With DLPNO-CCSD(T)/CBS//B3LYP-D4 plus ωB97M-V/SMD solvation, we obtain for the aqueous cleavage of the Si-O bond of SiF3-OSiH3 (a cluster model of SiO2) by HF (3 further explicit waters, etchant at 1 mol/L, associative path) (remark: this method missed its lab check) a ΔG‡ of TS4 measured from the separated reactants at 25 °C (Si–O scission and H transfer) of 38.1 kJ/mol and a ΔG of the product complex vs. separated reactants (25 °C) of 5.6 kJ/mol.
With ωB97M-V/SMD//B3LYP-D4, we obtain for In silicate In-O scission by OH⁻ (In(OH)2(H2O)-OSi(OH)3 cluster, aqueous phase) (hydrolysis in 1 M etchant with 3 extra explicit solvent waters) (remark: this method missed its lab check; the metal has fewer neighbors than in many solids, so may react far more easily than its film; the metal may hold too few waters; ωB97M-V's barriers on metals are below measured ones; forms with a further bridge, which can be much lower, were left out) an electronic part (gas phase) of the Gibbs activation barrier at 25 °C of 30.6 kJ/mol, a continuum solvation component of the Gibbs free energy barrier at 25 °C of 0.7 kJ/mol, a zero-point energy contribution to the Gibbs free energy of activation at 25 °C of -5.8 kJ/mol, a thermal enthalpy correction to ΔG‡ (excluding ZPE) at 25 °C of -0.2 kJ/mol and an entropy correction (-TΔS) to the Gibbs activation energy at 25 °C of -1.0 kJ/mol.